First-principles data

r2SCAN meta-GGA predicts that orthorhombic intermetallic Hf3PdAl3 (Cmcm) has a minimum Pd–Al interatomic distance of 2.43 Å, a NN Al–Al separation of 2.54 Å and a minimum Hf–Al interatomic distance of 2.82 Å.

r²SCAN+rVV10 gives monoclinic Y6Bi2SbTe3 (C2/m) a centre of gravity of the occupied Sb 5s states with respect to the Fermi energy of -10.09 eV, a Sb 5p orbital occupancy per atom of 3.9, a centre of gravity of the occupied Sb 5p states with respect to the Fermi energy of -3.17 eV, a Te 5s orbital occupancy per atom of 1.6, a centre of gravity of the occupied Te 5s states with respect to the Fermi energy of -12.83 eV and a Te 5p orbital occupancy per atom of 4.6.

r2SCAN meta-GGA predicts that orthorhombic tantalum niobium carbide (TaNbC) (Pnma) has a plasma frequency of 2.53 eV, a root-mean-square Fermi velocity of 4.23 ×10⁵ m/s, a ρ_0 × λ of 35.9 ×10⁻¹⁶ Ω m², a minimum plasma frequency of 2.31 eV, a largest principal value of ω_p of 2.84 eV and a ρλ product along the best axis of 29.4 ×10⁻¹⁶ Ω m².

r2SCAN meta-GGA gives hexagonal dysprosium beryllium chromium sulfide (Dy3BeCrS7) (P6_3) a mean atomic spin moment of chromium including its induced spin density of 2.86 μ_B.